- interstitial H in amorphous Sn-Zn oxide (Sn:Zn = 1:1), 155-atom sample no. 2: DFT (r2SCAN) (remark: a learned potential made the glass; not checked against measurements; the RPA puts such levels lower in energy) E_c − E(+1/-1), lowest-energy site for each charge state -0.76 eV
- gaseous W(CO)2(N2), name: dicarbonyl(dinitrogen)tungsten: G0W0@ωB97X-D3(BJ)//ωB97X-D3(BJ) (remark: not checked against measurements) electron binding energy of occupied level 13, numbered downward from the highest with degenerate levels taken together 33.6 eV
- the reaction Ir(EtCp)(CO)2* → Ir(EtCp)(CO)* + CO* on Ir(111) precovered with 5.6 CO per nm², 1.61 nm² cell: r²SCAN+rVV10//rev-vdW-DF2 (remark: the same calculation in rev-vdW-DF2 missed its lab check on clean surfaces' barriers; the top lies below the separated reactants or products) activation barrier relative to the adsorbed reactant -0.03 eV
- h-BN, point defect B_N, at the measured lattice, charge -1, spin 1/2, about C3v symmetry: DD-PBE0 on HSE06 geometries total net spin on boron atoms 0.84 electrons, total net spin on nitrogen atoms 0.16 electrons
- pristine NiAl (110) facet, surface Ni atom (bonded to 6 Al and 4 Ni, and to Mg of the adsorbate; 0.1 Å below the adsorbate-free surface's top heavy atom; one of 2 alike) beside adsorbed MgCp2 (with a ligand detached from its metal), coverage 1.08 per nm²: RPBE ΔSCF on r²SCAN+rVV10 geometries (remark: its lab check passed, but had no case like this; partly dissociated, with a bond stretched by over 18%) binding energy of the Ni 2p3/2 photoemission line (zero at the Fermi level, calibrated using one measured line) 852.68 eV, Ni 2p3/2 CLS relative to the substrate component -0.19 eV
- the reaction CHCHCC* → C2H2* + C2* on Co/Si-terminated CoSi2(110): harmonic transition-state theory on RPBE//rev-vdW-DF2 log10(k_1/s⁻¹), forward step, T = 200 °C 0.6, log10(k_1/s⁻¹), forward step, T = 300 °C 2.8, log10(k_1/s⁻¹), forward step, T = 400 °C 4.4, log10 of the reverse rate coefficient in s⁻¹ per surface site at 300 °C, for unit coverages of the reacting species 3.9
- CoCl adsorbed on Al/Co-terminated CoAl(110) precovered with 6.6 CH3 per nm², 0.91 nm² cell: rev-vdW-DF2 (remark: this method missed its lab check on clean surfaces; the program warned about an electronic state) adsorption energy relative to that on the clean surface (positive = destabilized) 0.58 eV
- ZrSiO4 (space group I41/amd), P_Si–H_i pair, charge 0: DFT (r2SCAN) (remark: such values missed their lab check) initial-state O 1s BE shift vs. pristine bulk (one atom at 3.7 Å from the defect center, lower-valued of 2 distinct environments there) -0.07 eV, initial-state chemical shift of the oxygen 1s binding energy, referenced to the perfect lattice, for the atom with the higher value of 2 distinct kinds lying 3.7 Å from the centre of the defect 0.03 eV, initial-state chemical shift of the oxygen 1s binding energy for one atom 3.8 Å from the centre of the defect, referenced to the perfect lattice -0.06 eV, initial-state chemical shift of the oxygen 1s binding energy for one atom 4.0 Å from the centre of the defect, referenced to the perfect lattice -0.13 eV